Formula & Space group & System & Theory & Remark & Maximum zone-center phonon frequency (no LO-TO splitting) [cm^-1] \\
\hline
Hg$_{3}$SnSeTe$_{3}$ & R3m & - & DFT-PBEsol & without LO-TO splitting & 140 \\
RbKLi$_{2}$Cd$_{2}$Te$_{4}$ & C222 & - & MACE-MPA-0 (machine-learned potential) & without LO-TO splitting & 284 \\
MgIn$_{2}$SiSn$_{2}$ & Ibam & - & DFT-PBEsol & without LO-TO splitting & 227 \\
YFe$_{2}$NiGa$_{4}$ & R$\bar{3}$m & - & SevenNet-l3i5 (machine-learned potential) & without LO-TO splitting & 259 \\
Cd$_{2}$GaBiO$_{6}$ & R3 & - & DFT (r2SCAN) & without LO-TO splitting & 639 \\
C$_{3}$H$_{3}$N$_{3}$S$_{3}$ & P$\bar{1}$ & at 1 GPa & rVV10 & without LO-TO splitting & 3212 \\
HfPt$_{8}$ & I4/mmm & - & MACE-MPA-0 (machine-learned potential) & without LO-TO splitting & 159 \\
C$_{6}$H$_{4}$ClNO$_{2}$ & P1 & at 2 GPa & r²SCAN+D3(BJ) & without LO-TO splitting & 3236 \\
TaWIr$_{6}$ & P$\bar{6}$m2 & - & SevenNet-0 (machine-learned potential) & without LO-TO splitting & 159 \\
Sc$_{3}$Cd$_{2}$In & P4/mmm & - & PET-OMat-S (machine-learned potential) & without LO-TO splitting & 194 \\
C$_{10}$H$_{6}$B$_{2}$F$_{4}$N$_{4}$ & C2/m & at 6 GPa & MACE-MPA-0+D3(BJ) (machine-learned potential) & without LO-TO splitting & 3483 \\
MnSiAl$_{2}$ & I4/mmm & - & DFT (LDA) & doubtful; without LO-TO splitting & 431 \\
ordered GeSe$_{0.5}$Te$_{0.5}$ & - & nanosheet, -1.5% biaxial strain in its plane & PET-OMAD-S (machine-learned potential) & without LO-TO splitting & 216 \\
UIr2Ge2 & I4/mmm & +3% biaxial strain in the (001) plane, other dimensions held & CHGNet 0.3.0 (machine-learned potential) & not the ground state; without LO-TO splitting & 200 \\
CdGa$_{2}$SnAs$_{4}$ & I$\bar{4}$2m & - & DFT-PBEsol & without LO-TO splitting & 244 \\
KLiTlP & R3m & - & PBEsol+D3(BJ) & without LO-TO splitting & 464 \\